## baddeleyite-type HfO2, Hf-site Al paired with Hf-site Al
hybrid DFT (HSE06) results
remark: shallow levels aren't counted
minimum stable charge: -2 e

## monoclinic ZrO2 (P21/c), Ga on Zr's site
hybrid DFT (HSE06) results
remark: shallow levels aren't counted
minimum stable charge: -1 e